Computed values

Within DFT-r2SCAN, trigonal CaMgNi2Ge2 (P-3m1) is found to have an imaginary part of the interband dielectric function at 0.5 eV of 34, an imaginary part of the interband dielectric function at 0.75 eV of 34, an imaginary part of the interband dielectric function at 1 eV of 19, an imaginary part of the interband dielectric function at 1.25 eV of 14, an imaginary part of the interband dielectric function at 1.5 eV of 14 and an imaginary part of the interband dielectric function at 2 eV of 11.